We ran LDA on ZrNb3C4 (space group R-3m) and found that its density of states within about 0.2 eV of the Fermi energy is 0.325 states/eV per atom.
We ran GW (G₀W₀@LDA) on AuCsTe (space group Pmma) (-3.6% (001) biaxial strain) and found that its calculated band-gap energy is 1.41 eV.
When MoSiO₄ (space group Cmmm) is calculated with LDA, the density of states within about 0.4 eV of the Fermi energy is 0.351 states/eV per atom and the largest local spin magnetic moment μ_spin is 0.254 μB.
When Sn₆PAs₃ (space group R3̄m) (pressurized to 1 GPa) is calculated with PBEsol, the volume is 28.8 A^3/atom.
When Zn₂CdS₃ (space group P3m1) (ε_[11̄00] = -2.4%, uniaxial) is calculated with HSE06@PBE, the calculated min. direct gap is 2.359 eV.
We ran r2SCAN+D3(BJ) on AlGaP₂ (space group P4̄m2) (-2.4% (100) biaxial strain) and found that its harmonic mean of the directional hole effective masses is 0.304 m_e.
When Al₂Ga₂N₂AsP (space group P2) (+1% (001) biaxial strain) is calculated with MACE-MPA-0 (machine-learned potential) (remark: doubtful: it relaxed to a cell whose proportions differ from the given one's by over 8%), the volume is 15.9 A^3/atom.
When NiCrO₂ (space group P3m1) is calculated with SevenNet-0 (machine-learned potential), the min. optical phonon freq. at Γ (imag. as negative) is -71.88 cm-1.
We ran PBE on Ge3Sn3Si2 (space group Cm) (at 4.5 GPa) and found that its d_max from Sn to its first coordination shell is 2.820 Å and its relative volume change is -7.502 %.
We ran WC on a sheet of GeBi2S2Te2 (remark: doubtful) and found that its EA is 4.67 eV.
We ran PBE on HfWS₄ (space group P6̄m2) (+0.8% (0001) biaxial strain) and found that its calculated band-gap energy is 0.00 eV.
When TiV₂HfO₈ (space group Pm) (pressurized to 8 GPa) is calculated with r²SCAN, the unit-cell edge length a is 4.512 Å, the lattice constant b is 3.029 Å, the cell length c is 9.064 Å, the density is 6.117 g/cm³, the mean nearest-neighbor separation is 1.889 Å and the ⟨d⟩ from the V site to its 6 NNs is 1.928 Å.